{"compound": "(111) face of bare copper", "system": "ordered monolayer of the thiol C18H38S (R-SH → RS* + ½ H2, R = octadecyl), 4.55 molecules/nm², 1 per cell", "method": "r2SCAN+rVV10 on rev-vdW-DF2 geometries", "remark": "not checked against measurements; without the metal adatoms that real thiolates bind", "monolayer formation energy per molecule from the uncoated substrate and the vapor (negative values favorable) [eV]": -2.80}
{"compound": "clean alpha-Al2O3 (0001)", "system": "ordered monolayer of the thiol C8H18S (R-SH → RS* + H*, R = octyl, H* on a surface anion), 2.56 molecules/nm², 1 per cell", "method": "r2SCAN+rVV10 on rev-vdW-DF2 geometries", "remark": "not checked against measurements", "monolayer formation energy per molecule from the uncoated substrate and the vapor (negative values favorable) [eV]": -2.19}
{"compound": "α-quartz SiO2(0001) slab with a geminal hydroxyl coverage of 9.7 OH/nm²", "system": "ordered monolayer of the aminosilane C8H21NSi (O-H* + R-SiMe2(NMe2) → O-SiMe2R* + HNMe2, R = butyl), 1.95 molecules/nm², 2 per cell", "method": "BEEF-vdW on rev-vdW-DF2 geometries", "remark": "not checked against measurements", "monolayer formation energy per molecule from the uncoated substrate and the vapor (negative values favorable) [eV]": -0.81}
{"compound": "bare Ag(111)", "system": "ordered monolayer of the carboxylic acid C19H38O2 (R-COOH → RCOO* + ½ H2, R = octadecyl), 5.56 molecules per nm², 2 per cell", "method": "r2SCAN+rVV10 on rev-vdW-DF2 geometries", "remark": "not checked against measurements", "monolayer formation energy per molecule from the uncoated substrate and the vapor (negative values favorable) [eV]": -1.98, "work function of the bare surface [eV]": 4.53}
{"compound": "pristine TiN(100)", "system": "ordered monolayer of the amine C6H7N (R-NH2 → RNH2*, R = phenyl), 4.48 molecules/nm², 2 per cell", "method": "rev-vdW-DF2", "remark": "not checked against measurements", "monolayer formation energy per molecule from the uncoated substrate and the vapor (negative values favorable) [eV]": -1.02, "grafting energy per unit area from the vapour onto the ungrafted surface (negative = favourable) [eV/nm²]": -4.6, "work function of the bare surface [eV]": 3.18}
{"compound": "bare Ru(0001)", "system": "ordered monolayer of the phosphonic acid C12H11O3P (R-PO(OH)2 → RPO3H* + ½ H2, R = biphenyl-4-yl), 3.17 molecules per nm², 1 per cell", "method": "rev-vdW-DF2", "remark": "not checked against measurements", "monolayer formation energy per molecule from the uncoated substrate and the vapor (negative values favorable) [eV]": -2.55, "grafting energy per unit area from the vapour onto the ungrafted surface (negative = favourable) [eV/nm²]": -8.1, "work function of the bare surface [eV]": 5.38}
{"compound": "bare monoclinic HfO2(001)", "system": "ordered monolayer of the thiol C6H6S (R-SH → RS* + H*, R = phenyl, H* on a surface anion), 2.53 molecules per nm², 2 per cell", "method": "rev-vdW-DF2", "remark": "not checked against measurements; includes a rearrangement of the surface", "monolayer formation energy per molecule from the uncoated substrate and the vapor (negative values favorable) [eV]": -1.89, "grafting energy per unit area from the vapour onto the ungrafted surface (negative = favourable) [eV/nm²]": -4.8}
{"compound": "bare monoclinic WO3(001)", "system": "ordered monolayer of the carboxylic acid C9H18O2 (R-COOH → RCOO* + H*, R = octyl, H* on a surface anion), 3.69 molecules per nm², 2 per cell", "method": "optB88-vdW on rev-vdW-DF2 geometries", "remark": "not checked against measurements; protons moved, so the layer isn't quite the equation's product", "monolayer formation energy per molecule from the uncoated substrate and the vapor (negative values favorable) [eV]": -2.26}
{"compound": "(110) face of bare tungsten", "system": "ordered monolayer of the sulfonic acid C12H26O3S (R-SO3H → RSO3* + ½ H2, R = dodecyl), 3.54 molecules/nm², 1 per cell", "method": "rev-vdW-DF2", "remark": "not checked against measurements", "monolayer formation energy per molecule from the uncoated substrate and the vapor (negative values favorable) [eV]": -3.29, "grafting energy per unit area from the vapour onto the ungrafted surface (negative = favourable) [eV/nm²]": -11.6, "work function of the bare surface [eV]": 5.07}
{"compound": "pristine Cu2O(111)", "system": "ordered monolayer of the thiol C10H5F17S (R-SH → RS* + H*, R = 1H,1H,2H,2H-perfluorodecyl, H* on a surface anion), 3.23 molecules/nm², 1 per cell", "method": "rev-vdW-DF2", "remark": "not checked against measurements; a non-stoichiometric surface may be more stable; includes a rearrangement of the surface", "monolayer formation energy per molecule from the uncoated substrate and the vapor (negative values favorable) [eV]": -2.41, "grafting energy per unit area from the vapour onto the ungrafted surface (negative = favourable) [eV/nm²]": -7.8}
{"compound": "(110) face of bare molybdenum", "system": "ordered monolayer of the alcohol C18H38O (R-OH → RO* + ½ H2, R = octadecyl), 4.09 molecules/nm², 2 per cell", "method": "rev-vdW-DF2", "remark": "not checked against measurements", "monolayer formation energy per molecule from the uncoated substrate and the vapor (negative values favorable) [eV]": -3.15, "grafting energy per unit area from the vapour onto the ungrafted surface (negative = favourable) [eV/nm²]": -12.9, "work function of the bare surface [eV]": 4.85}
{"compound": "bare Co(0001)", "system": "ordered monolayer of the thiol C4H10S (R-SH → RS* + ½ H2, R = butyl), 5.44 molecules per nm², 2 per cell", "method": "optB88-vdW on rev-vdW-DF2 geometries", "remark": "not checked against measurements", "monolayer formation energy per molecule from the uncoated substrate and the vapor (negative values favorable) [eV]": -2.04}
{"compound": "bare Ta(110)", "system": "ordered monolayer of the phosphonic acid C12H27O3P (R-PO(OH)2 → RPO3* + H2, R = dodecyl), 3.72 molecules per nm², 2 per cell", "method": "rev-vdW-DF2", "remark": "not checked against measurements", "monolayer formation energy per molecule from the uncoated substrate and the vapor (negative values favorable) [eV]": -4.93, "grafting energy per unit area from the vapour onto the ungrafted surface (negative = favourable) [eV/nm²]": -18.4, "work function of the bare surface [eV]": 5.06}
{"compound": "β-Si3N4(0001) with 6.0 OH and 6.0 NH per nm²", "system": "ordered monolayer of the silanetriol C18H40O3Si (O-H* + R-Si(OH)3 → O-Si(OH)2R* + H2O, R = octadecyl), 2 molecules per nm², 1 per cell", "method": "BEEF-vdW on rev-vdW-DF2 geometries", "remark": "not checked against measurements; the silanes aren't cross-linked", "monolayer formation energy per molecule from the uncoated substrate and the vapor (negative values favorable) [eV]": -1.78}
{"compound": "pristine (101) face of TiO2 in the anatase structure", "system": "ordered monolayer of the phosphonic acid C4H11O3P (R-PO(OH)2 → RPO3H* + H*, R = butyl, H* on a surface anion), 5.17 molecules/nm², 2 per cell", "method": "rev-vdW-DF2", "remark": "not checked against measurements; protons moved, so the layer isn't quite the equation's product", "monolayer formation energy per molecule from the uncoated substrate and the vapor (negative values favorable) [eV]": -2.13, "grafting energy per unit area from the vapour onto the ungrafted surface (negative = favourable) [eV/nm²]": -11.0}
{"compound": "bare wurtzite ZnO(10-10)", "system": "ordered monolayer of the thiol C8H18S (R-SH → RS* + H*, R = octyl, H* on a surface anion), 2.98 molecules/nm², 1 per cell", "method": "rev-vdW-DF2", "remark": "not checked against measurements", "monolayer formation energy per molecule from the uncoated substrate and the vapor (negative values favorable) [eV]": -2.49, "grafting energy per unit area from the vapour onto the ungrafted surface (negative = favourable) [eV/nm²]": -7.4}
{"compound": "Si(111):H (1 H per topmost Si)", "system": "ordered monolayer of the alkene C8H8 (Si-H* + R-CH=CH2 → Si-CH2CH2R*, R = phenyl), 5.21 molecules/nm², 2 per cell", "method": "r2SCAN+rVV10 on rev-vdW-DF2 geometries", "remark": "not checked against measurements", "monolayer formation energy per molecule from the uncoated substrate and the vapor (negative values favorable) [eV]": -1.51}
{"compound": "(111) face of bare iridium", "system": "ordered monolayer of the thiol C18H38S (R-SH → RS* + ½ H2, R = octadecyl), 3.93 molecules/nm², 1 per cell", "method": "r2SCAN+rVV10 on rev-vdW-DF2 geometries", "remark": "not checked against measurements; a thicker slab probably binds a little more strongly", "monolayer formation energy per molecule from the uncoated substrate and the vapor (negative values favorable) [eV]": -3.43}